Within r2SCAN meta-GGA, the (010) surface of Sc2Pd2Ge3 (space group Cmcm) (8.8 Å film) is found to have a specific surface energy of 0.96 J/m2.